Calculated properties

low-density a-InGaZnO4 (ρ = 4.75 g/cm³), O atom (bonded to 3 In and 1 Ga at 1.87 to 2.42 Å), pristine, quenched model 1; r2SCAN with semicore states (remark: such values missed their lab check; a learned potential made the glass); ¹⁷O quadrupolar coupling constant C_Q: 4.96 MHz